Relaxed structures from a DFT study of these cases:
- H2O adsorbed on a full inhibitor layer of diethyl sulfide (bound by Et2S → C2H5S* + C2H5*; 2.7 per nm²) on bare W(110)
- the reaction C2H5S* + H2O → C2H6S + OH* at a full inhibitor layer of diethyl sulfide (bound by Et2S → C2H5S* + C2H5*; 2.7 per nm²) on bare W(110)

They can include metastable forms and reference structures, such as a clean host or a free molecule. Learned potentials proposed many of the starting structures, and made any amorphous part.

A slab (C16H42OS4W84), relaxed in r2SCAN+rVV10 with the first 42 atoms held:
147
Lattice="12.9382 0 0 -5.9863 11.47 0 0 0 27.5" pbc="T T F"
W 3.862 0.273 6
W 11.586 0.819 6
W 6.373 1.365 6
W 1.159 1.912 6
W 8.883 2.458 6
W 3.669 3.004 6
W -1.545 3.55 6
W 6.179 4.096 6
W 0.965 4.643 6
W 8.69 5.189 6
W 3.476 5.735 6
W -1.738 6.281 6
W 5.986 6.827 6
W 0.772 7.374 6
W 8.497 7.92 6
W 3.283 8.466 6
W -1.931 9.012 6
W 5.793 9.558 6
W 0.579 10.104 6
W -4.635 10.651 6
W 3.09 11.197 6
W 0 0 8.235
W 7.724 0.546 8.235
W 2.51 1.092 8.235
W 10.235 1.639 8.235
W 5.021 2.185 8.235
W -0.193 2.731 8.235
W 7.531 3.277 8.235
W 2.317 3.823 8.235
W 10.042 4.37 8.235
W 4.828 4.916 8.235
W -0.386 5.462 8.235
W 7.338 6.008 8.235
W 2.124 6.554 8.235
W -3.09 7.101 8.235
W 4.635 7.647 8.235
W -0.579 8.193 8.235
W 7.145 8.739 8.235
W 1.931 9.285 8.235
W -3.283 9.832 8.235
W 4.441 10.378 8.235
W -0.772 10.924 8.235
W 3.65 3.017 10.447
W -4.628 10.641 10.446
W 3.103 11.184 10.446
W 3.872 0.273 10.483
W 11.582 0.821 10.468
W 6.366 1.355 10.467
W 1.152 1.9 10.471
W 8.875 2.462 10.48
W -1.557 3.548 10.468
W 6.188 4.084 10.465
W 0.976 4.641 10.462
W 8.688 5.179 10.495
W 3.473 5.737 10.476
W -1.743 6.282 10.466
W 5.994 6.822 10.487
W 0.762 7.372 10.457
W 8.494 7.926 10.476
W 3.277 8.452 10.495
W -1.937 9.032 10.47
W 5.806 9.561 10.47
W 0.591 10.109 10.474
W 7.699 0.52 12.583
W 2.437 1.118 12.627
W 4.966 2.223 12.617
W -0.183 2.732 12.633
W 4.788 4.888 12.644
W -2.995 7.095 12.64
W 4.652 7.695 12.649
W -0.523 8.205 12.576
W 4.424 10.311 12.64
W 6.948 11.392 12.645
W 10.273 1.634 12.675
W 7.525 3.287 12.711
W 2.259 3.79 12.679
W 9.987 4.278 12.708
W -0.399 5.419 12.657
W 7.318 5.996 12.663
W 2.071 6.521 12.733
W 7.202 8.685 12.708
W 1.917 9.312 12.711
W -3.226 9.823 12.672
W -0.862 10.956 12.786
S 11.343 0.191 14.444
S 6.515 1.585 14.362
C 1.493 2.564 14.423
S -2.044 5.708 14.421
S 3.823 6.22 14.411
C 0.981 8.101 14.427
H 1.841 1.494 14.591
H 0.375 2.449 14.62
C 7.062 7.492 14.643
H 7.169 6.359 14.689
H -0.118 8.055 14.661
H -2.816 9.549 14.659
H 2.336 9.895 14.686
C -1.956 10.297 14.716
H 1.301 7.094 14.775
H 6.04 7.606 15.025
H -1.226 9.613 15.167
H 8.404 4.298 15.29
C 1.643 9.192 15.259
H 3.949 0.871 15.547
H -3.884 7.751 15.493
C 2.004 3.341 15.65
H 3.087 3.468 15.591
H 6.939 4.391 15.558
H 1.536 4.327 15.691
C 8.02 8.006 15.728
H 0.905 9.854 15.712
H 7.969 9.096 15.813
C -2.391 11.332 15.769
H -3.482 11.38 15.819
H 8.528 0.33 15.955
O 7.781 4.396 16.037
H 2.302 8.778 16.023
H 5.725 9.926 16.028
C 6.703 1.42 16.219
C 5.378 10.951 16.171
H 8.762 2.039 16.316
C -2.073 5.453 16.264
C 3.848 6.53 16.265
H -1.733 4.424 16.402
H 4.074 7.591 16.38
H 6.052 0.588 16.492
C 8.152 1.166 16.547
H 4.349 10.941 16.53
H 0.357 0.311 16.644
H 1.773 2.806 16.579
H 9.82 5.533 16.562
H 2.823 6.337 16.59
H -0.148 6.367 16.625
H 6.322 2.345 16.65
H 4.693 4.596 16.73
H 5.874 5.913 16.698
H -1.518 7.484 16.748
H 7.773 7.576 16.708
H -2.037 11.057 16.77
C 4.853 5.649 16.97
C -1.185 6.463 16.956
C 12.284 0.293 17.056
H 11.933 1.324 17.146
H 8.265 0.927 17.609
H -1.214 6.313 18.038
H 4.753 5.766 18.052
H 6.347 11.331 18.059

A slab (C16H42OS4W84), relaxed in r2SCAN+rVV10 with the first 42 atoms held:
147
Lattice="12.9382 0 0 -5.9863 11.47 0 0 0 27.5" pbc="T T F"
W 3.862 0.273 6
W 11.586 0.819 6
W 6.373 1.365 6
W 1.159 1.912 6
W 8.883 2.458 6
W 3.669 3.004 6
W -1.545 3.55 6
W 6.179 4.096 6
W 0.965 4.643 6
W 8.69 5.189 6
W 3.476 5.735 6
W -1.738 6.281 6
W 5.986 6.827 6
W 0.772 7.374 6
W 8.497 7.92 6
W 3.283 8.466 6
W -1.931 9.012 6
W 5.793 9.558 6
W 0.579 10.104 6
W -4.635 10.651 6
W 3.09 11.197 6
W 0 0 8.235
W 7.724 0.546 8.235
W 2.51 1.092 8.235
W 10.235 1.639 8.235
W 5.021 2.185 8.235
W -0.193 2.731 8.235
W 7.531 3.277 8.235
W 2.317 3.823 8.235
W 10.042 4.37 8.235
W 4.828 4.916 8.235
W -0.386 5.462 8.235
W 7.338 6.008 8.235
W 2.124 6.554 8.235
W -3.09 7.101 8.235
W 4.635 7.647 8.235
W -0.579 8.193 8.235
W 7.145 8.739 8.235
W 1.931 9.285 8.235
W -3.283 9.832 8.235
W 4.441 10.378 8.235
W -0.772 10.924 8.235
W 3.654 3.013 10.446
W -4.632 10.638 10.447
W 3.868 0.268 10.478
W 11.579 0.822 10.47
W 6.369 1.361 10.473
W 1.154 1.895 10.473
W 8.879 2.466 10.483
W -1.556 3.549 10.469
W 6.186 4.085 10.463
W 0.982 4.635 10.455
W 8.692 5.183 10.492
W 3.475 5.738 10.477
W -1.74 6.282 10.458
W 5.991 6.824 10.484
W 0.765 7.369 10.454
W 8.492 7.932 10.474
W 3.274 8.455 10.497
W -1.945 9.023 10.466
W 5.801 9.564 10.47
W 0.589 10.105 10.477
W 3.095 11.188 10.457
W 7.672 0.536 12.616
W 2.454 1.11 12.629
W 4.988 2.213 12.636
W -0.178 2.729 12.629
W 4.798 4.887 12.639
W -0.387 5.419 12.639
W -2.996 7.109 12.619
W -0.517 8.193 12.578
W 4.422 10.318 12.64
W 10.274 1.642 12.673
W 7.55 3.33 12.707
W 2.271 3.788 12.666
W 10.004 4.293 12.728
W 7.318 6.005 12.661
W 2.075 6.517 12.728
W 4.644 7.693 12.651
W 7.202 8.693 12.696
W 1.913 9.317 12.723
W -3.224 9.837 12.729
W -0.844 10.927 12.69
W 6.952 11.389 12.65
S 11.329 0.218 14.447
S 6.606 1.811 14.382
C 1.518 2.547 14.41
S -1.988 5.772 14.407
S 3.818 6.203 14.413
C 0.978 8.124 14.459
H 1.829 1.466 14.575
H 0.401 2.459 14.62
C 7.021 7.499 14.635
H 7.072 6.36 14.68
H -0.122 8.12 14.693
H 2.275 9.982 14.655
C -2.08 10.284 14.707
H -0.956 10.44 14.733
H 1.287 7.118 14.809
H 6 7.647 15.005
H -2.133 9.247 15.065
C 1.673 9.215 15.259
H 8.27 4.414 15.365
H -3.922 7.748 15.488
H 3.583 0.79 15.559
C 2.085 3.303 15.625
H 3.175 3.327 15.563
H 1.715 4.331 15.649
C 7.982 8.016 15.714
H 7.95 9.107 15.772
H 0.959 9.839 15.8
H -3.736 11.13 15.834
C -2.648 11.218 15.777
H 2.416 8.805 15.943
H 5.618 9.943 16.044
H -0.594 3.815 16.094
C 6.699 1.879 16.237
H 8.849 2.01 16.221
C -1.721 5.643 16.25
C 5.22 10.954 16.158
O 8.181 4.639 16.313
H 8.217 5.6 16.308
C 3.924 6.537 16.261
H 8.222 0.373 16.436
H 10.622 3.593 16.441
H -0.878 6.311 16.445
H 4.291 7.561 16.352
H 4.158 10.901 16.401
H 6.498 2.918 16.496
H 5.807 5.489 16.477
H 5.889 1.236 16.59
H 1.802 2.813 16.564
C -1.445 4.214 16.649
H 2.892 6.492 16.617
C 8.063 1.42 16.697
H -2.616 6.041 16.727
H 7.718 7.634 16.715
H 0.099 0.398 16.838
H -2.244 10.981 16.77
H 4.394 4.532 16.907
C 4.823 5.533 16.944
C 11.992 0.318 17.147
H 11.581 1.326 17.221
H -1.22 4.157 17.718
H 8.157 1.531 17.781
H 4.955 5.807 17.995
H 5.979 11.334 18.141

A slab (C16H40S4W84), relaxed in r2SCAN+rVV10 with the first 42 atoms held:
144
Lattice="12.9382 0 0 -5.9863 11.47 0 0 0 27.5" pbc="T T F"
W 3.862 0.273 6
W 11.586 0.819 6
W 6.373 1.365 6
W 1.159 1.912 6
W 8.883 2.458 6
W 3.669 3.004 6
W -1.545 3.55 6
W 6.179 4.096 6
W 0.965 4.643 6
W 8.69 5.189 6
W 3.476 5.735 6
W -1.738 6.281 6
W 5.986 6.827 6
W 0.772 7.374 6
W 8.497 7.92 6
W 3.283 8.466 6
W -1.931 9.012 6
W 5.793 9.558 6
W 0.579 10.104 6
W -4.635 10.651 6
W 3.09 11.197 6
W 0 0 8.235
W 7.724 0.546 8.235
W 2.51 1.092 8.235
W 10.235 1.639 8.235
W 5.021 2.185 8.235
W -0.193 2.731 8.235
W 7.531 3.277 8.235
W 2.317 3.823 8.235
W 10.042 4.37 8.235
W 4.828 4.916 8.235
W -0.386 5.462 8.235
W 7.338 6.008 8.235
W 2.124 6.554 8.235
W -3.09 7.101 8.235
W 4.635 7.647 8.235
W -0.579 8.193 8.235
W 7.145 8.739 8.235
W 1.931 9.285 8.235
W -3.283 9.832 8.235
W 4.441 10.378 8.235
W -0.772 10.924 8.235
W 3.864 0.269 10.477
W 11.581 0.822 10.471
W 6.367 1.363 10.476
W 1.158 1.896 10.478
W 8.877 2.464 10.474
W 3.666 3.008 10.467
W -1.553 3.548 10.465
W 6.185 4.092 10.465
W 0.979 4.636 10.463
W 8.692 5.185 10.484
W 3.475 5.738 10.482
W -1.738 6.282 10.462
W 5.989 6.825 10.485
W 0.764 7.37 10.452
W 8.491 7.931 10.473
W 3.275 8.456 10.496
W -1.949 9.021 10.461
W 5.8 9.562 10.475
W 0.588 10.102 10.468
W -4.635 10.639 10.451
W 3.095 11.186 10.457
W 7.665 0.536 12.61
W 2.459 1.117 12.635
W -0.171 2.728 12.628
W 4.802 4.89 12.64
W -3.001 7.112 12.622
W -0.524 8.191 12.575
W 4.421 10.317 12.642
W 10.279 1.649 12.665
W 5 2.208 12.654
W 7.549 3.324 12.69
W 2.275 3.788 12.685
W 10.004 4.299 12.694
W -0.383 5.424 12.654
W 7.319 6.002 12.659
W 2.081 6.513 12.709
W 4.639 7.687 12.663
W 7.194 8.69 12.696
W 1.904 9.325 12.717
W -3.229 9.827 12.725
W -0.846 10.93 12.663
W 6.952 11.389 12.654
S 11.306 0.239 14.443
S 6.754 1.801 14.443
C 1.507 2.565 14.428
S -2.056 5.757 14.416
S 3.774 6.206 14.429
C 0.936 8.183 14.477
H 1.821 1.488 14.595
H 0.386 2.474 14.622
C 7.01 7.47 14.63
H 2.28 10.011 14.633
H 7.185 6.341 14.693
H -0.164 8.166 14.701
C -2.083 10.305 14.687
H -0.962 10.479 14.697
H 1.265 7.195 14.841
H 5.981 7.532 14.999
H -2.119 9.269 15.053
C 1.611 9.307 15.247
H 3.587 0.808 15.55
H -3.967 7.919 15.478
H 3.13 3.391 15.612
C 2.04 3.329 15.654
H 1.636 4.344 15.676
C 7.917 8.088 15.703
H 0.889 9.987 15.7
H 7.771 9.172 15.752
H -3.724 11.139 15.844
C -2.638 11.235 15.768
H 10.569 3.241 15.933
H 8.563 1.867 15.969
H 2.3 8.929 16.002
C 7.494 2.009 16.149
H 7.506 4.151 16.065
H 5.289 9.945 16.057
C -2.365 5.374 16.214
C 3.802 6.746 16.235
H 4.139 7.784 16.224
C 5.074 11.011 16.16
H 9.494 5.486 16.336
H -0.8 3.899 16.395
H 4.016 11.148 16.393
H 1.76 2.824 16.587
C -1.877 3.988 16.562
H 2.759 6.706 16.556
H 7.107 1.181 16.749
C 7.168 3.358 16.738
H 5.71 5.846 16.672
H 7.698 7.677 16.699
H 0.085 0.103 16.849
H -1.856 6.158 16.78
H -2.213 10.997 16.752
H 6.092 3.467 16.871
C 11.979 0.227 17.148
H 4.32 4.828 17.064
C 4.692 5.853 17.063
H 11.768 1.296 17.202
H 10.856 3.764 17.613
H 7.651 3.489 17.711
H 4.723 6.207 18.097
H 5.873 11.272 18.148

A slab (C16H40S4W84), relaxed in r2SCAN+rVV10 with the first 42 atoms held:
144
Lattice="12.9382 0 0 -5.9863 11.47 0 0 0 27.5" pbc="T T F"
W 3.862 0.273 6
W 11.586 0.819 6
W 6.373 1.365 6
W 1.159 1.912 6
W 8.883 2.458 6
W 3.669 3.004 6
W -1.545 3.55 6
W 6.179 4.096 6
W 0.965 4.643 6
W 8.69 5.189 6
W 3.476 5.735 6
W -1.738 6.281 6
W 5.986 6.827 6
W 0.772 7.374 6
W 8.497 7.92 6
W 3.283 8.466 6
W -1.931 9.012 6
W 5.793 9.558 6
W 0.579 10.104 6
W -4.635 10.651 6
W 3.09 11.197 6
W 0 0 8.235
W 7.724 0.546 8.235
W 2.51 1.092 8.235
W 10.235 1.639 8.235
W 5.021 2.185 8.235
W -0.193 2.731 8.235
W 7.531 3.277 8.235
W 2.317 3.823 8.235
W 10.042 4.37 8.235
W 4.828 4.916 8.235
W -0.386 5.462 8.235
W 7.338 6.008 8.235
W 2.124 6.554 8.235
W -3.09 7.101 8.235
W 4.635 7.647 8.235
W -0.579 8.193 8.235
W 7.145 8.739 8.235
W 1.931 9.285 8.235
W -3.283 9.832 8.235
W 4.441 10.378 8.235
W -0.772 10.924 8.235
W 3.865 0.269 10.476
W 11.581 0.822 10.471
W 6.368 1.361 10.476
W 1.155 1.895 10.475
W 8.879 2.462 10.478
W 3.656 3.011 10.453
W -1.553 3.548 10.466
W 6.185 4.086 10.463
W 0.978 4.638 10.464
W 8.691 5.184 10.485
W 3.475 5.738 10.48
W -1.738 6.281 10.462
W 5.991 6.825 10.485
W 0.766 7.369 10.454
W 8.492 7.931 10.474
W 3.274 8.455 10.496
W -1.947 9.022 10.463
W 5.801 9.564 10.473
W 0.589 10.105 10.472
W -4.635 10.638 10.451
W 3.093 11.188 10.461
W 7.668 0.539 12.623
W 2.458 1.113 12.629
W 4.993 2.206 12.646
W -0.174 2.726 12.629
W 4.799 4.89 12.638
W -2.997 7.11 12.619
W -0.522 8.191 12.573
W 4.427 10.321 12.641
W 10.278 1.647 12.666
W 7.547 3.328 12.691
W 2.274 3.786 12.676
W 10.005 4.294 12.696
W -0.387 5.421 12.655
W 7.321 6.002 12.661
W 2.077 6.515 12.725
W 4.645 7.696 12.653
W 7.2 8.687 12.703
W 1.913 9.321 12.719
W -3.224 9.829 12.727
W -0.843 10.925 12.674
W 6.954 11.388 12.655
S 6.633 1.841 14.403
C 1.515 2.548 14.419
S -2.055 5.756 14.41
S 3.821 6.21 14.412
S 11.325 0.226 14.458
C 0.972 8.135 14.456
H 1.821 1.467 14.584
H 0.398 2.472 14.63
C 7.059 7.467 14.641
H 2.288 9.982 14.64
H 7.216 6.334 14.693
H -0.127 8.131 14.69
C -2.068 10.294 14.696
H -0.943 10.446 14.709
H 1.282 7.131 14.809
H 6.036 7.545 15.021
H -2.12 9.258 15.057
C 1.675 9.226 15.249
H 3.604 0.803 15.542
H -3.898 7.865 15.47
C 2.087 3.308 15.629
H 3.177 3.311 15.577
H 1.738 4.343 15.634
C 7.992 8.052 15.71
H 7.87 9.138 15.776
H 0.971 9.863 15.786
C -2.616 11.231 15.773
H 2.415 8.811 15.935
H -3.701 11.135 15.859
H 8.787 3.096 15.974
H 11.119 3.311 16.012
H 5.462 9.857 15.978
C 5.117 10.882 16.13
H 8.88 1.364 16.237
C 6.875 2.157 16.225
C -2.292 5.402 16.224
H 9.567 5.294 16.349
C 3.933 6.54 16.262
H 4.044 10.874 16.331
H 6.329 3.081 16.42
H 4.261 7.576 16.359
C 8.347 2.27 16.537
H -0.448 4.317 16.479
H 5.871 5.616 16.476
H 1.786 2.836 16.573
C -1.52 4.166 16.623
H 2.91 6.447 16.632
H 6.384 1.329 16.741
H 7.779 7.631 16.703
H 4.514 4.545 16.84
H -1.96 6.299 16.752
H -2.183 11.004 16.756
H 0.018 0.169 16.927
C 4.879 5.568 16.93
C 11.896 0.148 17.188
H 11.551 1.179 17.29
H 8.51 2.434 17.606
H -1.696 3.929 17.676
H 4.973 5.807 17.993
H 5.809 11.125 18.159

A slab (C14H36OS3W84), relaxed in r2SCAN+rVV10 with the first 42 atoms held:
138
Lattice="12.9382 0 0 -5.9863 11.47 0 0 0 27.5" pbc="T T F"
W 3.862 0.273 6
W 11.586 0.819 6
W 6.373 1.365 6
W 1.159 1.912 6
W 8.883 2.458 6
W 3.669 3.004 6
W -1.545 3.55 6
W 6.179 4.096 6
W 0.965 4.643 6
W 8.69 5.189 6
W 3.476 5.735 6
W -1.738 6.281 6
W 5.986 6.827 6
W 0.772 7.374 6
W 8.497 7.92 6
W 3.283 8.466 6
W -1.931 9.012 6
W 5.793 9.558 6
W 0.579 10.104 6
W -4.635 10.651 6
W 3.09 11.197 6
W 0 0 8.235
W 7.724 0.546 8.235
W 2.51 1.092 8.235
W 10.235 1.639 8.235
W 5.021 2.185 8.235
W -0.193 2.731 8.235
W 7.531 3.277 8.235
W 2.317 3.823 8.235
W 10.042 4.37 8.235
W 4.828 4.916 8.235
W -0.386 5.462 8.235
W 7.338 6.008 8.235
W 2.124 6.554 8.235
W -3.09 7.101 8.235
W 4.635 7.647 8.235
W -0.579 8.193 8.235
W 7.145 8.739 8.235
W 1.931 9.285 8.235
W -3.283 9.832 8.235
W 4.441 10.378 8.235
W -0.772 10.924 8.235
W 3.862 0.269 10.476
W 11.581 0.821 10.465
W 6.367 1.35 10.467
W 1.159 1.894 10.469
W 8.88 2.475 10.464
W 3.689 3.013 10.492
W -1.556 3.548 10.463
W 6.19 4.091 10.468
W 0.975 4.635 10.457
W 8.695 5.198 10.469
W 3.478 5.736 10.499
W -1.736 6.28 10.459
W 5.983 6.816 10.496
W 0.767 7.369 10.457
W 8.491 7.934 10.473
W 3.272 8.459 10.492
W -1.944 9.024 10.466
W 5.796 9.565 10.473
W 0.583 10.1 10.47
W -4.635 10.639 10.461
W 3.083 11.199 10.474
W 7.688 0.559 12.585
W 2.465 1.136 12.64
W -0.187 2.719 12.616
W 7.58 3.31 12.602
W -3.003 7.12 12.619
W 4.642 7.698 12.642
W -0.524 8.188 12.573
W 4.424 10.326 12.641
W 6.957 11.396 12.649
W 10.252 1.633 12.689
W 5.008 2.162 12.671
W 2.243 3.8 12.656
W 10.019 4.313 12.675
W -0.39 5.43 12.654
W 7.333 6.006 12.66
W 2.07 6.495 12.7
W 7.202 8.686 12.716
W 1.905 9.319 12.712
W -3.223 9.826 12.722
W -0.817 10.977 12.678
W 4.861 4.861 12.769
S 11.31 0.262 14.444
C 1.446 2.612 14.434
O 5.159 3.378 14.372
S -2.076 5.768 14.433
S 3.815 6.309 14.43
C 0.941 8.207 14.478
H 1.772 1.551 14.64
H 0.312 2.488 14.571
H 2.327 9.999 14.617
H 7.276 6.341 14.697
C 7.112 7.473 14.656
H -0.154 8.212 14.719
C -2.085 10.31 14.67
H -0.966 10.544 14.679
H 1.263 7.209 14.824
H 4.386 3.234 14.933
H 6.092 7.545 15.04
H -2.078 9.275 15.039
C 1.661 9.302 15.247
H -3.842 7.907 15.469
H 3.542 0.795 15.552
H 1.442 4.44 15.617
C 1.815 3.416 15.695
C 8.046 8.064 15.717
H 0.974 9.994 15.735
H 10.487 3.133 15.844
H 7.893 9.145 15.794
H -3.748 11.101 15.828
C -2.664 11.215 15.761
H 2.895 3.467 15.851
H 2.373 8.894 15.966
H 5.073 9.967 16.043
C 4.976 11.05 16.148
C -2.569 5.259 16.164
H 9.278 5.294 16.151
C 3.977 6.568 16.282
H -0.947 3.859 16.419
H 5.899 5.584 16.397
H 4.306 7.602 16.398
H 3.937 11.309 16.36
C 10.903 3.89 16.513
H 1.392 2.955 16.596
H 2.961 6.47 16.673
H 7.85 7.63 16.709
H -2.239 10.979 16.745
H -2.188 6.043 16.823
H 4.549 4.569 16.893
C 4.94 5.587 16.915
H 6.979 11.398 16.865
C 11.936 0.159 17.152
H 11.835 1.244 17.214
H 10.64 3.635 17.544
H 5.109 5.861 17.959
H 5.773 11.211 18.146

A slab (C14H36OS3W84), relaxed in r2SCAN+rVV10 with the first 42 atoms held:
138
Lattice="12.9382 0 0 -5.9863 11.47 0 0 0 27.5" pbc="T T F"
W 3.862 0.273 6
W 11.586 0.819 6
W 6.373 1.366 6
W 1.159 1.912 6
W 8.883 2.458 6
W 3.669 3.004 6
W -1.545 3.55 6
W 6.18 4.096 6
W 0.966 4.643 6
W 8.69 5.189 6
W 3.476 5.735 6
W -1.738 6.281 6
W 5.986 6.827 6
W 0.772 7.374 6
W 8.497 7.92 6
W 3.283 8.466 6
W -1.931 9.012 6
W 5.793 9.558 6
W 0.579 10.104 6
W -4.635 10.651 6
W 3.09 11.197 6
W 0 0 8.235
W 7.724 0.546 8.235
W 2.51 1.092 8.235
W 10.235 1.639 8.235
W 5.021 2.185 8.235
W -0.193 2.731 8.235
W 7.531 3.277 8.235
W 2.317 3.823 8.235
W 10.042 4.37 8.235
W 4.828 4.916 8.235
W -0.386 5.462 8.235
W 7.338 6.008 8.235
W 2.124 6.554 8.235
W -3.09 7.1 8.235
W 4.635 7.647 8.235
W -0.579 8.193 8.235
W 7.145 8.739 8.235
W 1.931 9.285 8.235
W -3.283 9.832 8.235
W 4.442 10.378 8.235
W -0.772 10.924 8.235
W 3.867 0.271 10.477
W 11.583 0.821 10.466
W 6.365 1.368 10.488
W 1.157 1.897 10.475
W 8.88 2.48 10.468
W 3.668 2.999 10.474
W -1.558 3.544 10.47
W 6.19 4.086 10.466
W 0.977 4.635 10.466
W 8.69 5.186 10.479
W 3.473 5.734 10.479
W -1.741 6.275 10.463
W 5.99 6.83 10.478
W 0.766 7.364 10.452
W 8.493 7.935 10.474
W 3.273 8.457 10.494
W -1.946 9.02 10.461
W 5.798 9.568 10.47
W 0.581 10.095 10.458
W -4.631 10.642 10.457
W 3.082 11.204 10.475
W 7.718 0.501 12.558
W 2.491 1.125 12.636
W -0.175 2.72 12.622
W 4.771 4.919 12.608
W 7.309 6.008 12.645
W -2.999 7.11 12.623
W -0.525 8.184 12.559
W 4.435 10.329 12.642
W 6.957 11.393 12.65
W 10.251 1.636 12.686
W 5.016 2.188 12.695
W 7.501 3.338 12.706
W 2.275 3.783 12.679
W 9.984 4.288 12.682
W -0.395 5.414 12.664
W 2.061 6.51 12.734
W 4.645 7.719 12.653
W 7.204 8.69 12.703
W 1.92 9.308 12.713
W -3.212 9.831 12.725
W -0.799 10.958 12.673
C 1.493 2.545 14.419
O 6.286 2.732 14.366
S -2.08 5.73 14.421
S 3.847 6.218 14.397
C 0.98 8.117 14.43
S 11.324 0.253 14.456
H 1.814 1.471 14.596
H 0.372 2.444 14.606
C 7.063 7.461 14.632
H 7.222 6.329 14.679
H -0.118 8.115 14.672
H 2.311 9.942 14.654
C -2.063 10.276 14.67
H -0.942 10.518 14.664
H 6.567 1.903 14.782
H 1.281 7.1 14.769
H 6.04 7.538 15.015
H -2.039 9.239 15.034
C 1.7 9.178 15.25
H -3.894 7.887 15.458
H 3.57 0.756 15.57
C 1.998 3.327 15.643
H 3.086 3.413 15.615
H 1.567 4.331 15.65
C 7.993 8.054 15.697
H 7.85 9.137 15.765
H 1.002 9.801 15.812
C -2.626 11.174 15.775
H 10.532 3.142 15.926
H 2.445 8.735 15.913
H -3.709 11.054 15.861
H 5.149 9.9 16.002
C 5.02 10.976 16.139
C -2.453 5.278 16.194
H -0.841 3.852 16.331
H 4.959 4.319 16.32
H 9.398 5.332 16.267
C 3.975 6.248 16.269
H 3.974 11.194 16.362
C -1.914 3.907 16.53
H 6.051 5.684 16.466
H 4.161 7.289 16.539
H 1.72 2.824 16.577
H 2.986 5.954 16.624
C 5.066 5.315 16.75
H 7.786 7.63 16.691
H -2.009 6.072 16.799
H -2.185 10.93 16.75
H -5.926 11.363 16.868
C 11.963 0.086 17.159
H 11.832 1.166 17.25
H 10.861 3.687 17.589
H 5.028 5.234 17.84
H 5.812 11.107 18.142
